Calculated properties

At the optB88-vdW level, Mo1 N4 Nb2 Ti1 (#156) ((112̄0) plane strained biaxially by -1%) shows a DOS within ~0.2 eV of EF of 0.416 states/eV per atom. According to PBE+D3(BJ), GaVS2Se2 (P2/m) (+3.6% shear strain between [010] and [100]) has a DOS within ~0.2 eV of EF of 0.516 states/eV per atom, a spin polarization near EF of 23.88 %, a largest single-site spin moment (m_max) of 0.468 μ_B, an energy difference ΔE with respect to the unstrained lattice of 0.868 meV atom⁻¹ and a shear stress τ of 0.406 GPa. According to PBE, Co3Fe (Pm-3m) has a DOS within ~0.2 eV of EF of 1.023 states/eV per atom, a mean Fermi velocity ⟨vF⟩ of 3.395 10⁵ m/s, a spin polarization near EF of -64.69 %, a VRH shear modulus G of 86.23 GPa, an isotropic Young's modulus in the Voigt–Reuss–Hill (VRH) scheme of 226.4 GPa and a C11 of 264.3 GPa. At the r2SCAN level, bcc Fe (Im-3m) shows a DOS within ~0.2 eV of EF of 0.735 states/eV per atom, a mean Fermi velocity ⟨vF⟩ of 4.494 10⁵ m/s, a spin polarization near EF of -66.51 %, a VRH shear modulus G of 68.32 GPa, an isotropic Young's modulus in the Voigt–Reuss–Hill (VRH) scheme of 181.7 GPa and a C11 of 227.1 GPa. When it is measured, the shear modulus is 80.26 GPa (alpha, bcc), the Young's modulus is 207 GPa (annealed) and the C11 is 233.1 GPa (single crystal, 298 K, adiabatic). At the r2SCAN level, Mo1 Nb2 Si6 (#21) ((001) plane strained biaxially by -1.5%) shows a DOS within ~0.2 eV of EF of 0.333 states/eV per atom, an energy difference ΔE with respect to the unstrained lattice of 8.585 meV atom⁻¹ and an avg. in-plane stress (+ = tension) of -6.416 GPa. At the PBE level, Zr4TiN5 (R-3m) shows a DOS within ~0.2 eV of EF of 0.348 states/eV per atom. At the WC level, Ge1 Ir3 Pt1 Si3 (#6) ([010] axis strained uniaxially by +1.6%) shows a DOS within ~0.2 eV of EF of 0.292 states/eV per atom. According to PW91, Si1 V1 (#225) has a DOS within ~0.2 eV of EF of 1.005 states/eV per atom and a mean Fermi velocity ⟨vF⟩ of 3.528 10⁵ m/s.